Calculated properties

Within HSE06+D3(BJ)//r2SCAN+rVV10, a 2-atom Ru cluster on α-cristobalite SiO2(101) with 4.9 Si-H per nm² (lowest form found, including any reaction with the surface) (remark: the same calculation in r2SCAN+rVV10 missed its lab check; it reacts with the surface, and a lower structure may well be missing) is found to have an Eb/n relative to isolated adatoms (positive = attractive) of 0.95 eV and an Eb = (E_slab + n E_atom − E_cluster/slab)/n of 2.91 eV.
Within HSE06 on r2SCAN geometries, an O atom (bonded to 2 In, 1 Ga and 1 Zn; 3.16 Å from the defect) (the higher in coupling of 2 such) at an O vacancy holding one H (charge -1; as H on metal; the missing O was bonded to 1 Ga and 3 Zn; nearest metals Zn at 1.8 Å, Zn at 1.9 Å, Zn at 2.0 Å, Ga at 3.0 Å and In at 3.3 Å) in amorphous InGaZnO4 (remark: such values missed their lab check; a learned potential made the glass; it may ionize in a larger cell; metals trap two of the electrons, and in HSE06 such forms are almost never as stable as charge +1) is found to have a ¹⁷O quadrupolar coupling constant C_Q of 2.78 MHz.